When the (001) surface of CaIr4Si2 (space group P42/mnm) (3.8 Å film) is calculated with r²SCAN, the density of states within about 0.2 eV of the Fermi level is 0.718 states/eV per atom.
When the (11-20) surface of Pt<sub>3</sub>Ni<sub>4</sub> intermetallic (space group R-3m) (5.3 Å thick) is calculated with GGA-PBEsol, the density of states within about 0.2 eV of the Fermi level is 1.914 states/eV per atom, the spin polarisation near the Fermi level is -56.87 % and the largest spin moment on one atom is 0.839 μB.
We ran GGA-PBEsol on neutral antisite Co on the Mo sublattice (Co<sub>Mo</sub>) in MoCo<sub>5</sub> intermetallic (space group R-3c) (cell size N<sub>atoms</sub> = 36) and found that its density of states within about 0.4 eV of the Fermi level is 1.272 states/eV per atom, its spin polarisation near the Fermi level is -28.56 %, its net spin moment of the cell is 33.63 μB and its largest spin moment on one atom is 1.463 μB.
When a neutral Zn vacancy (V<sub>Zn</sub>) in cadmium zinc tin arsenide (CdZnSn<sub>2</sub>As<sub>4</sub>) (space group I-4) (40 atoms per supercell, pure elements as reference) is calculated with vdW-DF3-opt1 (remark: doubtful), the formation energy is 1.9 eV.
When Ac<sub>2</sub>SeSH<sub>2</sub> (space group C2/m) is calculated with r²SCAN, the volume is 21 Å³ per atom.
When neutral antisite Cr on the Rh sublattice (Cr<sub>Rh</sub>) in CrIr<sub>2</sub>Rh intermetallic (space group I-4m2) (cell size N<sub>atoms</sub> = 32) is calculated with GGA-PBEsol (remark: doubtful), the density of states within about 0.4 eV of the Fermi level is 0.977 states/eV per atom, the spin polarisation near the Fermi level is 17.40 %, the net spin moment of the cell is 8.8 μB and the largest spin moment on one atom is 1.446 μB.
When a neutral vanadium vacancy (Vac<sub>V</sub>) (site 4 of 5) in vanadium oxide (V<sub>5</sub>O<sub>12</sub>) (space group P1) (cell size N<sub>atoms</sub> = 34) is calculated with r²SCAN (remark: doubtful: the cell, or its vacuum, may be too small for this result), the computed widest gap near the Fermi level is 1.507 eV and the computed gap between filled and empty levels is 1.507 eV.
We ran PBEsol+DMFT on V substituting for Co in TiCo (space group Pm-3m) (1 in 16) and found that its largest lasting moment of a d shell in the paramagnet is 0.485 μB and its largest instantaneous moment of a d shell is 1.847 μB.